Calculated properties

We ran r2SCAN-D4//ωB97X-D3(BJ) on the gas-phase dissociative electron attachment e⁻ + SeMePh → SeMe⁻ + Ph (remark: not checked against measurements) and found that its E_th (thermochemical, 0 K) is 1.32 eV.

When an interstitial Co atom in zinc-blende SiGe (an ordered alloy, charge +1, spin 1, about Td symmetry, nucleus: Co with 4 Si at 2.45 to 2.46 Å and 6 Ge at 2.80 to 2.81 Å, part of the defect and with the most spin) is calculated with r2SCAN on HSE06 geometries (remark: not checked against measurements), the cobalt-59 electric quadrupole coupling constant eQV_zz/h is 0.00 MHz.

When an O atom (neighbours In at 2.14 Å (which has 6 O), In at 2.16 Å (6 O), In at 2.17 Å (5 O), In at 2.21 Å (5 O); 3.04 Å from the defect) at an O vacancy (charge 0; the missing O was bonded to 3 In; nearest metals In at 2.3 Å, In at 2.3 Å, In at 2.4 Å, In at 2.8 Å and In at 3.2 Å) in a-In-Zn-O (cation ratio In:Zn = 5:1) is calculated with r2SCAN with a full core hole (remark: such values missed their lab check; a learned potential made the glass), the O K-edge absorption onset shift relative to the same atom without the defect is -0.34 eV and the O K-edge XAS centroid shift vs. the same atom in the defect-free structure is -0.10 eV.

We ran RPBE on r2SCAN geometries on diffusion of interstitial Zn in nickel disilicide (Fm-3m, No. 225) (remark: not checked against measurements) and found that its activation energy for migration in three dimensions is 1.03 eV and its dissolution energy of Zn at the rate-limiting saddle point (reference: bulk zinc) is 4.23 eV.